| compound | symmetry | case | theory | remark | result | lab value |
|---|---|---|---|---|---|---|
| CaSn3O4 | Cm | - | vdW-DF-cx | doubtful | hole eff. mass (directional harmonic avg.) 1.101 m_0 | - |
| Be2Zn3S4Se | R3m | - | PBEsol | - | hole eff. mass (directional harmonic avg.) 0.408 m_0; modulus of rigidity (Hill average) 39.44 GPa; Young's modulus (Voigt–Reuss–Hill average) 101.7 GPa; elastic modulus C11 131.6 GPa; elastic modulus C12 55.35 GPa | - |
| YScIn2N4 | P-1 | - | mBJ | - | hole eff. mass (directional harmonic avg.) 0.667 m_0 | - |
| La3YO6 | R-3 | ε_biax = -3% in the (0001) plane, all other strains zero | LDA | doubtful | hole eff. mass (directional harmonic avg.) 2.450 m_0 | - |
| Cd2PI | R3m | - | RPBE | doubtful: the gap is so narrow that the bands may be inverted | hole eff. mass (directional harmonic avg.) 0.136 m_0 | - |
| cubic KBH4 | F-43m | - | PBE | - | hole eff. mass (directional harmonic avg.) 1.678 m_0 | - |
| ScGaO3 | C2/m | uniaxial strain ∥ [100]: -3% | GLLB-SC | doubtful | hole eff. mass (directional harmonic avg.) 1.501 m_0 | - |
| GaS | - | 2D sheet | PBEsol | - | hole eff. mass (directional harmonic avg.) 3.321 m_0; average in-plane Young's modulus Y_2D 83.90 N/m | - |
| t-Se | - | uniaxial strain ∥ [11-20]: -2.25% | LDA | - | hole eff. mass (directional harmonic avg.) 0.219 m_0 | unstrained Se (trigonal, P3121): hole mass 1.4 m_e (density-of-states) |
| GaAlO3 | Cm | ε_biax = -0.75% in the (100) plane | PBE | - | hole eff. mass (directional harmonic avg.) 3.247 m_0 | - |
| Cs2AgGaCl6 | P-3m1 | uniaxial strain ∥ [0001]: +1.6% | PW91 | doubtful | hole eff. mass (directional harmonic avg.) 4.559 m_0 | - |
| HfSiO4 | P2 | uniaxial strain ∥ [010]: -2.25% | PBEsol | doubtful | hole eff. mass (directional harmonic avg.) 2.724 m_0 | - |